Simulation summary

## monoclinic CuLi<sub>2</sub>NiO<sub>4</sub> (P2/m)
PBEsol+SOC results
total magnetic moment per atom: 0.32 μ_B/atom

## RhCoNi2Ag2 (Cm)
DFT-PBEsol results
total magnetic moment per atom: 0.59 μ_B/atom

## triclinic Mo<sub>2</sub>CuZnO<sub>8</sub> (P-1), under 16 GPa pressure
MGGAC results
total magnetic moment per atom: 0.08 μ_B/atom

## tetragonal InCo<sub>6</sub>Ni (P4/mmm)
DFT (LDA) results
total magnetic moment per atom: 1.12 μ_B/atom

## trigonal Mn<sub>2</sub>PbSeTe<sub>2</sub> (P3m1)
MS2 results
remark: not the ground state
total magnetic moment per atom: 1.67 μ_B/atom

## hexagonal GaCr<sub>3</sub>C<sub>2</sub> (P6<sub>3</sub>/mmc)
DFT-r2SCAN results
total magnetic moment per atom: 0.75 μ_B/atom

## tetragonal FeLuSi (I4/mmm)
DFT-HSE06 results
remark: doubtful: it relaxed to a cell whose proportions differ from the given one's by over 8%
total magnetic moment per atom: 1.13 μ_B/atom

## orthorhombic CoPt<sub>2</sub>Fe<sub>3</sub>Mn<sub>2</sub> (Pmm2)
DFT-r2SCAN results
remark: doubtful: it relaxed to a cell whose proportions differ from the given one's by over 8%
total magnetic moment per atom: 2.41 μ_B/atom

## Al<sub>2</sub>CuO<sub>4</sub> spinel, ε_[001] = +1%, uniaxial
DFT-PBEsol results
total magnetic moment per atom: 0.14 μ_B/atom

## Ti2FeIr (P4/mmm)
r²SCAN+SOC results
total magnetic moment per atom: 0.18 μ_B/atom

## UB2C (R-3m)
DFT-HSE06 results
total magnetic moment per atom: 0.51 μ_B/atom

## tetragonal Ni<sub>2</sub>PdPt<sub>2</sub>Fe<sub>5</sub> (P4/mmm), (100)-plane biaxial strain: +2.4%
SCAN+rVV10 results
total magnetic moment per atom: 1.75 μ_B/atom

## monoclinic Ni<sub>2</sub>Pt<sub>2</sub>Pd<sub>3</sub>Fe<sub>3</sub> (Pm)
r²SCAN-L results
total magnetic moment per atom: 1.19 μ_B/atom

## RaMnSO6 (P312), at 6 GPa
DFT-PBEsol results
total magnetic moment per atom: 0.33 μ_B/atom

## AlB2-type PuB<sub>2</sub> (P6/mmm)
DFT-PBEsol results
remark: not the ground state
total magnetic moment per atom: 1.29 μ_B/atom

## tetragonal PtNiFe<sub>6</sub>N<sub>2</sub> (P4/mmm), ordering with P4/mmm symmetry, 33% of pairs unlike
DFT-r2SCAN results
total magnetic moment per atom: 1.76 μ_B/atom

## trigonal Mn<sub>3</sub>PdPt<sub>2</sub> (P3m1), FM ordering
vdW-DF-C09 results
total magnetic moment per atom: 1.56 μ_B/atom

## tetragonal Am<sub>2</sub>O<sub>2</sub>BrCl (P4mm), (100)-plane biaxial strain: +1%
DFT-PBEsol results
total magnetic moment per atom: 2.00 μ_B/atom

## tetragonal CoRu<sub>3</sub>Mn (I4mm), using the MnFe<sub>3</sub>Co cell parameters
DFT-r2SCAN results
total magnetic moment per atom: 1.11 μ_B/atom

## monoclinic Ni<sub>2</sub>PtCo<sub>3</sub> (P2/m)
r²SCAN+rVV10 results
total magnetic moment per atom: 1.26 μ_B/atom

## orthorhombic CuNiCoAl (Pmmm)
HSEsol results
total magnetic moment per atom: 0.38 μ_B/atom

## monoclinic IrBa<sub>3</sub>O<sub>6</sub> (C2/m), +2.4% (010) biaxial strain, out-of-plane dimension fixed
DFT-PBEsol results
remark: doubtful: two programs disagree under PBEsol
total magnetic moment per atom: 0.30 μ_B/atom

## tetragonal Pd<sub>6</sub>MnTa (P4/mmm)
PBEsol+SOC results
total magnetic moment per atom: 0.56 μ_B/atom

## tetragonal Ni<sub>5</sub>Pt<sub>3</sub> (I-4m2)
DFT-PBEsol results
total magnetic moment per atom: 0.56 μ_B/atom